First-principles data

r2SCAN meta-GGA predicts that Sr3PbO4 in #38 (remark: doubtful: it includes the strain energy of another functional's geometry) has a formation energy of -2.58 eV/atom.

HSE06 hybrid DFT predicts that ordered Cd0.4Zn0.6S0.6Se0.4 in #160 has a calculated band gap of 1.72 eV.

TM predicts that ordered GeS0.4Se0.4Te0.2 in #160 (remark: doubtful: it includes the strain energy of another functional's geometry) has a formation energy of -0.17 eV/atom.

TASK predicts that Ga4NAs2P in #121 has a calculated band gap of 1.11 eV.

r²SCAN+D3(BJ) predicts that ordered In0.5Ga0.5As0.5Sb0.5 in #160 has a volume of 28.5 Å³/atom.

DFT (PBEsol) gives ordered Mg0.5Zn0.5S0.5Se0.5 in #25 a volume of 22.4 Å³/atom.

DFT (PBEsol) gives SrMg2InSn in I4mm (+5.4% shear strain between [110] and [001]) a lowest optical phonon at the zone centre (negative if imaginary) of 69.19 cm⁻¹.

r2SCAN meta-GGA gives MgPtCu2 in #123 a resistivity at 300 K of 4.2 μΩ cm.

DFT (PBEsol) predicts that Ba3AsBr3 in Pm-3m (remark: without LO-TO splitting) has a highest zone-center phonon of 114 cm-1.

DFT (PBEsol) predicts that Hf2ZrSe4S2 in #8 has a volume of 23.8 Å³/atom.

DFT (PBEsol) predicts that La2Ru2GeSi in P4mm (at 2 GPa) has a density of states within about 0.2 eV of the Fermi level of 0.754 states/eV per atom.

DFT (PBEsol) predicts that BaGa2S2Se2 in #66 has a bulk modulus of 33 GPa.

DFT (PBEsol) predicts that SrSnAs in P21/m has a volume of 28.2 Å³/atom.

DFT (PBEsol) predicts that La3RhAl3Ge2 in P-62m has a density of states within about 0.2 eV of the Fermi level of 0.379 states/eV per atom, a shear modulus (Hill average) of 49.67 GPa, a Young's modulus (Hill average) of 124.2 GPa, an elastic constant C11 of 121.4 GPa, an elastic constant C12 of 49.67 GPa and an elastic constant C13 of 63.66 GPa.

mBJ predicts that rhombohedral BiFeO3 (-1.5% uniaxial strain along [0001]) has a largest spin moment on one atom of 4.000 μB. Experimentally, unstrained BiFeO3 (R3c) has an ordered moment of 3.8 μB (for Fe, approximate).

r2SCAN meta-GGA gives Sr2AgO2Br in #166 a static dielectric constant of 7.1.

SevenNet-0 (machine-learned potential) predicts that In3Sc2Os in #123 (remark: doubtful: the cell is unstable against strain in DFT) has a shear modulus (Hill average) of 11.11 GPa, a Young's modulus (Hill average) of 31.47 GPa, an elastic constant C11 of 97.19 GPa, an elastic constant C12 of 46.77 GPa, an elastic constant C13 of 52.82 GPa and an elastic constant C33 of 69.17 GPa.

PBEsol+SOC predicts that rhombohedral perovskite LaCoO3 has a density of states within about 0.4 eV of the Fermi level of 0.748 states/eV per atom.

HSE06 hybrid DFT gives Cu2HgSiSTe2Se in #8 (+1.2% shear strain between [001] and [010]) a calculated band gap of 1.09 eV.

r²SCAN+D3(BJ) predicts that ordered Mo0.5W0.5Se1.75S0.25 in #8 (-1.5% uniaxial strain along [001]) has an energy relative to the unstrained cell of 2.757 meV/atom and a uniaxial stress, positive in tension of -2.946 GPa.

DFT (PBEsol) predicts that BaMgAg2Al in #44 has a calculated band gap of 0.00 eV.

DFT (PBEsol) predicts that ordered PbSe0.8Te0.2 in #12 (remark: without LO-TO splitting) has a highest zone-center phonon of 134 cm-1.

PET-MAD-S 1.6 (machine-learned potential) predicts that SrCu2GaSn in Imm2 has a shear modulus (Hill average) of 32.79 GPa, a Young's modulus (Hill average) of 83.85 GPa, a Poisson's ratio (Hill average) of 0.279, a longitudinal speed of sound in a polycrystal of 4.027 km/s, a transverse speed of sound in a polycrystal of 2.231 km/s and an elastic Debye temperature of 271.1 K.

PET-OMat-S (machine-learned potential) gives Sr3CeHg4 in Im-3m a transverse speed of sound in a polycrystal of 1.527 km/s and an elastic Debye temperature of 160.5 K.